| formula | symmetry | case | theory | remark | result |
|---|---|---|---|---|---|
| Si (silicon) | - | C-Zn pair (CSi–ZnSi), charge -1, Cs but nearly C3v symmetry, local vibrational mode: the 2nd highest of 3 | DFT (r2SCAN) | - | harmonic isotope shift ν(¹³C) − ν(¹²C) for substitution of the defect C atom -20.6 cm^-1 |
| 4H-silicon carbide | - | P-O pair (P_Si–O_i), 4H polytype, charge +1, C1 symmetry, local vibrational mode: the highest of 3 found about its light atoms, an asymmetric C-O-Si stretch | DFT (r2SCAN) | the defect has a further local mode, which wasn't calculated | harmonic ¹⁶O → ¹⁸O isotope shift for the defect O atom -42.1 cm^-1; harmonic wavenumber shift on replacing ¹²C with ¹³C at a neighboring site 1.40 Å from the defect O atom -16.9 cm^-1 |
| polar orthorhombic hafnia | Pca2_1 | F-H pair (F_O–H_i), charge 0, at a 3-fold site of O, C1 symmetry, local vibrational mode: the highest of 3 | DFT (r2SCAN) | - | change in harmonic wavenumber upon deuteration at the defect's H site -455.8 cm^-1; harmonic frequency ratio r = ω(H)/ω(D) for deuterium substitution of the defect's hydrogen 1.401 |